Simulation summary

When YIr2Ge2 (P4/nmm) is calculated with r2SCAN, the bulk modulus B is 176 GPa.

When LaAlTeO6 (P312) is calculated with r2SCAN, the bulk modulus B is 150 GPa.

We ran r2SCAN on ordered Ta0.75Nb0.25C (Pm-3m) and found that its bulk modulus B is 334 GPa.

We ran r2SCAN on Cd4Se3S (P-43m) and found that its bulk modulus B is 54 GPa.

We ran r²SCAN+rVV10 on ScSbO3 (R-3) and found that its bulk modulus B is 40 GPa.

We ran r2SCAN on niobium sesquioxide (C2/c) and found that its bulk modulus B is 232 GPa.

When Zr2Al5Si (C2/m) is calculated with r2SCAN, the bulk modulus B is 114 GPa.

We ran r2SCAN on KNbMo2Si6N12 (P-62m) and found that its bulk modulus B is 112 GPa.

When Fe3O5 (Cmcm) is calculated with r2SCAN, the bulk modulus B is 172 GPa.

We ran r²SCAN+U on FePdPtTiO6 (Cccm) and found that its bulk modulus B is 202 GPa.

When Ti6Al4C7 (P-6m2) is calculated with r2SCAN, the bulk modulus B is 190 GPa.

We ran r²SCAN+rVV10 on FeOCl-type titanium nitride bromide and found that its bulk modulus B is 49 GPa.

We ran r²SCAN+rVV10 on TiTa2SbTe6 (Fmm2) and found that its bulk modulus B is 98 GPa.

We ran r²SCAN+rVV10 on TlGeTe2 (P21/c) and found that its bulk modulus B is 18 GPa.

When ordered BeTe0.8S0.2 (I-4) is calculated with r2SCAN, the bulk modulus B is 65 GPa.

When CaNd3Te4 (R-3m) is calculated with r2SCAN, the bulk modulus B is 54 GPa.

When Na3VMn6Ga2As8 (P-3m1) is calculated with r2SCAN, the bulk modulus B is 48 GPa.

We ran r2SCAN on CsCl-type MgRh (Pm-3m) and found that its bulk modulus B is 129 GPa.

We ran r²SCAN+rVV10 on CaP3NOF18 (P1) and found that its bulk modulus B is 16 GPa.

When MgMnAl2O6 (R3) is calculated with r²SCAN+U, the bulk modulus B is 225 GPa.

When Ho6ReO12 (P21/c) is calculated with r2SCAN, the bulk modulus B is 155 GPa.

When YBiO3 (R3c) is calculated with r2SCAN, the bulk modulus B is 48 GPa.

When W3Si2O12 (C2/c) is calculated with r²SCAN+U, the bulk modulus B is 95 GPa.

We ran r2SCAN on Fe2GaAl2Te2 (P-3m1) and found that its bulk modulus B is 35 GPa.

We ran r²SCAN+U on FeCrF6 (P312) and found that its bulk modulus B is 80 GPa.

When CsBaP (Pbcn) is calculated with r²SCAN+rVV10, the bulk modulus B is 24 GPa.

We ran r2SCAN on PdIBr (P212121) and found that its bulk modulus B is 8 GPa.

When imiterite Ag2HgS2 is calculated with r2SCAN, the bulk modulus B is 60 GPa.

We ran r2SCAN on Er2NiH6 (I4/mmm) and found that its bulk modulus B is 113 GPa.

When Ti4ON3 (Pm-3m) is calculated with r2SCAN, the bulk modulus B is 284 GPa.

We ran r2SCAN on CeSbNTe2 (R-3m) and found that its bulk modulus B is 30 GPa.

When Be4Si3S10 (C222) is calculated with r²SCAN+rVV10, the bulk modulus B is 65 GPa.